amorphous GeS2, one NH3 molecule, at one cell's bottleneck, centred 2.59 Å from the nearest atom of the undisturbed glass, closest contact H to S 2.41 Å; r²SCAN+rVV10 (remark: a learned potential made the glass; one of the path's saddles is unconfirmed, so the barrier may be too low; a lower path may be missing); length of the activated jump: 3.0 Å; maximum host-atom displacement between the endpoints of the migration step: 0.5 Å; migration energy Em for that individual jump from its shallower side, computed with coarser settings: 0.08 eV; Em of that single hop from its lower-energy site (coarser settings): 0.61 eV
Cu (copper) in Fm3̄m, no. 225, Zn impurity on the (111) surface, stepped (557) without reconstruction, close-packed A step with fourfold microfacet, 12.4 Å terrace width, 7.6 Å of step per Zn; DFT (PBEsol) (remark: the same calculation in r2SCAN+rVV10 missed its lab check); step binding energy (most stable step site vs. most stable terrace site, positive if the step is favored): 0.06 eV; change in step energy per unit length on moving Zn from the terrace to the step: -8 meV/Å; log10 enrichment factor of the preferred step site over the preferred terrace site from dilute-limit Boltzmann statistics at 25 °C: 1.1; log10 enrichment factor of the preferred step site over the preferred terrace site from dilute-limit Boltzmann statistics at 200 °C: 0.7; log10 enrichment factor of the preferred step site over the preferred terrace site from dilute-limit Boltzmann statistics at 400 °C: 0.5
the reaction SiHCH3* → SiCH3* + H* on Si-terminated HfSi(210) (axes b < c < a); rev-vdW-DF2; breaking Si-H bond distance at the TS: 2.17 Å; absolute value of the transition-state imaginary frequency, frozen slab: 402 1/cm; total net Bader charge of the adsorbed species in the TS geometry: -0.65 e; zero-point energy correction to the forward activation energy: -0.10 eV
β-silicon nitride in P6₃/m, no. 176, selenium on the nitrogen site, charge -2, spin 1/2, on the N site with 3 Si at a mean 1.74 Å, about C1 symmetry, nucleus: Si with 3 N at 1.78 to 1.81 Å and 1 Se at 2.33 Å, with the most spin; HSE06 hybrid DFT (remark: this charge is never the stable one); N↑ − N↓ in the atom's Voronoi cell: 0.348 electrons; atomic s spin population ρs (PAW sphere): 0.049 electrons; p-projected spin magnetization within the atom's PAW sphere: 0.094 electrons; d-orbital spin population in the atom's PAW sphere: 0.019 electrons
amorphous In-Ga-Zn-O (In:Ga:Zn = 4:1:1), O atom (bonded to 1 In, 1 Ga and 2 Zn; 2.76 Å from the defect) at an O vacancy holding one H (charge -1; as H on metal; the missing O was bonded to 2 In, 1 Ga and 1 Zn; nearest metals In at 1.7 Å, Ga at 1.8 Å, Zn at 2.3 Å, In at 2.5 Å and Zn at 3.8 Å); r2SCAN meta-GGA (remark: such values missed their lab check; a learned potential made the glass; metals trap two of the electrons, and in HSE06 such forms are almost never as stable as charge +1); ¹⁷O QCC (C_Q): 3.22 MHz; ηQ: 0.89
V_Ge near the SiO₂/Si₀.₇₅Ge₀.₂₅(110) interface with Si₀.₇₅Ge₀.₂₅ coherently strained to Si, 4.6 Å into the Si₀.₇₅Ge₀.₂₅ from interface 2, site bonded to 4 Si; HSE06 hybrid DFT (remark: one site in one model); total spin moment in charge state -2: 0.00 μ_B; smallest Si-Si interatomic distance across the vacant site (charge state -2): 2.47 Å
zinc-blende cadmium telluride in F4̄3m, no. 216, sodium interstitial defect; DD-RSH-CAM + a hydrogenic model with r²SCAN's band mass (remark: a lower state may be missing; spin-orbit coupling matters here, and is left out; this method missed its lab check); (+1/0) charge transition level above the VBM: 1.95 eV; (+1/0) charge transition level below the CBM: 0.01 eV
amorphous In-Ga-Zn-O (In:Ga:Zn = 1:4:1), O atom (of a hydroxyl; neighbours Ga at 1.94 Å (which has 5 O), Ga at 1.95 Å (5 O); H at 0.969 Å; 0.97 Å from the defect) at interstitial H (charge +1; as a hydroxyl; nearest metals Ga at 2.5 Å, Ga at 2.6 Å, Ga at 2.6 Å, Ga at 3.1 Å and Ga at 3.2 Å); LAK with a full core hole on r²SCAN geometries (remark: such values missed their lab check; a learned potential made the glass); O K-edge absorption onset shift relative to the same atom without the defect: 1.23 eV; E_centroid(with defect) − E_centroid(without defect) for the same atom's O K-edge absorption: 0.61 eV
a Si vacancy near the interface of Si3N4 on Si(111), 4.6 Å into the Si from interface 1, at a site bonded to 4 Si; HSE06 hybrid DFT (remark: one site in one model); total spin moment in charge state -1: 1 μ_B; smallest Si-Si interatomic distance across the vacant site (charge state -1): 2.73 Å; peak single-atom spin from Hirshfeld population analysis, on Si, in the -1 charge state: 0.29 μ_B
hydroxylated α-Al₂O₃(0001) substrate with 5.1 × 10¹⁴ terminal and 5.1 × 10¹⁴ bridging OH groups per cm², N atom (in C6H8N, which has no bond to the surface; bonded to 3 H and C; donating 3 H bonds to O) of reacted aniline (turned into C6H8N (with H from the slab, with no bond to the surface)), adsorbate coverage of 0.73 per nm²; HSE06 ΔSCF on r²SCAN+rVV10 geometries (remark: not checked against measurements; other products may be lower); shift in nitrogen 1s binding energy from that of nitrogen bonded to 2 H and C in gaseous aniline: 1.71 eV
O vacancy with added 2 H near the interface of SiO2 on relaxed Si0.25Ge0.75(001), in the amorphous SiO₂, 0.0 Å away from interface 1; HISS (remark: one site in one model; not checked against measurements); EB (positive = exothermic binding) from 2 atomic H, same charge 0 on both sides of the reaction: 4.65 eV; energy released on binding 2 free H atoms, EF = E_VBM of Si₀.₂₅Ge₀.₇₅: 4.65 eV; energy gained on binding 2 isolated hydrogen atoms, Fermi level at mid-gap of Si₀.₂₅Ge₀.₇₅: 4.65 eV; binding energy vs. 2 free H atoms (bound if > 0), Fermi energy at the conduction-band minimum of Si₀.₂₅Ge₀.₇₅: 4.65 eV
reaction cyclo[CH₂CH₂CH₂CH₂CH]* → cyclo[CH₂CH₂CH₂CHCH]* + H* on Al-terminated D023-ZrAl₃(110); optB88-vdW//rev-vdW-DF2 (remark: the same calculation in rev-vdW-DF2 missed its lab check); activation energy from the adsorbed reactant: 1.06 eV
bare (111)-oriented aluminum surface, C atom (in CO; bonded to O, and to Al of the surface) of the adsorbed product of the step CoCp(CO)2 → Co(C5H5)(CO)* + CO*, adsorbate coverage of 0.91 per nm²; RPBE ΔSCF on r²SCAN+rVV10 geometries (remark: not checked against measurements; the product may have lower forms); vacuum-referenced C 1s binding-energy shift ΔEb (adsorbate-free work function φ added) from C attached to O and Co in gaseous (η⁵-C₅H₅)Co(CO)₂: -3.04 eV
Si₃₂P₄O₇₄ model of phosphosilicate glass with one phosphorus atom per eight silicon atoms, reaction P=O + HCl → P(Cl)-OH of one molecule with one P=O bond, at one 1.45 Å bond picked as typical, with the attacked P bonded to O at 1.45, O at 1.57, O at 1.57 and O at 1.58 Å, and the double bond's O to 1 P, at the transition state; r²SCAN+rVV10 (remark: the glass is a bond-switching model); imag. freq. (rest of host fixed): 561 1/cm; interatomic separation of the attacked P and the double bond's O: 1.58 Å; P–Cl distance (attacked atom to the molecule's Cl): 2.33 Å; distance between the attacking molecule's chlorine and the transferring hydrogen: 3.11 Å; distance from the double bond's O to the transferred H: 0.97 Å
amorphous In-Ga-Zn-O (In:Ga:Zn = 2:1:3), Zn atom (bonded to 4 O; to 5 O without the defect; 3.58 Å from the defect) at interstitial H (charge +1; as a hydroxyl; nearest metals Zn at 2.4 Å, Ga at 2.4 Å, In at 2.4 Å, Zn at 2.6 Å and In at 2.7 Å); HSE06 on r²SCAN geometries (remark: such values missed their lab check; a learned potential made the glass; includes a lasting rearrangement of the glass); ⁶⁷Zn C_Q: 26.1 MHz
amorphous In-Ga-Zn-O (In:Ga:Zn = 2:3:1), O atom (bonded to 1 In and 2 Ga; 2.71 Å from the defect) at interstitial H (charge +1; as a hydroxyl; nearest metals Ga at 2.4 Å, Ga at 2.6 Å, In at 2.7 Å, Ga at 2.8 Å and Ga at 3.0 Å); r2SCAN meta-GGA (remark: not checked against measurements; a learned potential made the glass; without the cell's charged background, about 0.2 eV higher per unit of positive charge; with the core hole its sign may differ); initial-state O 1s core-level shift (CLS) from the mean O binding energy in the defect-free film: -0.05 eV; initial-state contribution to the O 1s binding energy shift, referenced to the same atom with no defect present: -0.09 eV